amorphous InGaZnO4 generated with a cooling rate of 270 K/ps, Zn atom (bonded to 4 O at 1.88 to 2.16 Å), non-defective cell, melt-quench realization 6
functional: r2SCAN
remark: such values missed their lab check; a learned potential made the glass
⁶⁷Zn NMR quadrupolar coupling parameter C_Q: 35.4 MHz
η (EFG): 0.64